Calculated properties

With r2SCAN meta-GGA, we obtain for Ba5Mg in P-62m a density of states within about 0.2 eV of the Fermi level of 1.307 states/eV per atom, a shear modulus (Hill average) of 2.52 GPa, a Young's modulus (Hill average) of 6.89 GPa, an energy relative to the C2/m structure of 51.89 meV/atom and a Poisson's ratio (Hill average) of 0.364.
Calculations on ReTiSe4 in Cmmm with r2SCAN+rVV10 yield a density of states within about 0.2 eV of the Fermi level of 0.793 states/eV per atom.
With vdW-DF-C09, we obtain for rock-salt RbF in Fm-3m (+2% uniaxial strain along [001]) an electron effective mass of 0.46 m_e.
With r2SCAN meta-GGA, we obtain for Mn2Ir4TlAl in P4/mmm (remark: not the ground state) a longitudinal speed of sound in a polycrystal of 4.243 km/s, a transverse speed of sound in a polycrystal of 1.908 km/s and an elastic Debye temperature of 261.1 K.
Calculations on Re2GaC in P6_3/mmc with PET-OMAD-S (machine-learned potential) (remark: without LO-TO splitting) yield a highest zone-center phonon of 701 cm-1.
With r2SCAN+D3(BJ), we obtain for W2VSe4Te2 in P3m1 (-1% biaxial strain in the (0001) plane) a density of states within about 0.2 eV of the Fermi level of 0.093 states/eV per atom and a largest spin moment on one atom of 1.130 μB.
Calculations on Ti2MoN3 in Immm with PET-OMat-S (machine-learned potential) yield a volume of 9.8 Å³/atom.
With PET-MAD-S 1.6 (machine-learned potential), we obtain for SnPb5S2Se4 in C2/m a lowest optical phonon at the zone centre (negative if imaginary) of 23.85 cm⁻¹.
Calculations on BaAl2ZrO6 in P2_1/c (at 2.5 GPa) with r2SCAN meta-GGA yield a lattice constant a of 5.475 Å, a lattice constant b of 5.169 Å, a lattice constant c of 10.50 Å, a density of 4.688 g/cm³ and a mean distance to the nearest neighbour of 1.861 Å.
With r2SCAN meta-GGA, we obtain for Ca3YTe4 in Cmmm a calculated band gap of 0.00 eV.
With r2SCAN meta-GGA, we obtain for FePdS2 in P-6m2 (remark: doubtful) a volume of 16.0 Å³/atom.
Calculations on PtPd3Ni4 in I4/mmm (-3% biaxial strain in the (001) plane) with DFT (PBEsol) yield a strain normal to the (001) plane of 3.981 %.